Calculated properties

- Hf2GaAl3 in R-3m, Sc substituting for Hf, 1 in 8: r2SCAN length of lattice vector a 5.258 Å, cell length c 12.75 Å, average distance from the dopant site to its 16 nearest neighbors 3.114 Å, per-atom volume change ΔV/V_0 0.482 %
- Cu2CdSnSe2Te2 in No. 42, Ag incorporated on the Cu sublattice (Ag_Cu), 1 in 8: r2SCAN length of lattice vector a 8.589 Å, b 8.643 Å, cell length c 11.96 Å, average distance from the dopant site to its 4 nearest neighbors 2.695 Å, per-atom volume change ΔV/V_0 1.526 %
- Co6Pd in No. 164, Pt incorporated on the Co sublattice (Pt_Co) (site 2 of 6), 8.33% Pt: PBEsol length of lattice vector a 2.556 Å, cell length c 28.55 Å, average distance from the dopant site to its 12 nearest neighbors 2.656 Å, per-atom volume change ΔV/V_0 3.829 %
- ZnMoO4 in No. 14, vanadium incorporated on the Mo sublattice, 1 in 4: PBEsol length of lattice vector a 5.960 Å, b 10.15 Å, cell length c 11.73 Å, average distance from the dopant site to its 4 nearest neighbors 1.702 Å, per-atom volume change ΔV/V_0 -1.574 %
- Ba2Mg3Si4 in No. 2: r2SCAN length of lattice vector a 4.630 Å, b 6.470 Å, cell length c 15.68 Å
- CdHg3STe3 in Amm2: r2SCAN length of lattice vector a 4.524 Å, b 9.072 Å, cell length c 12.82 Å
- Mo2IrCo in No. 123: r2SCAN length of lattice vector a 2.699 Å, cell length c 7.552 Å
- GeSi8C in No. 8, Al incorporated on the Ge sublattice (Al_Ge), 1 in 4: r2SCAN length of lattice vector a 19.43 Å, b 3.660 Å, cell length c 5.286 Å, average distance from the dopant site to its 4 nearest neighbors 2.412 Å, per-atom volume change ΔV/V_0 0.294 %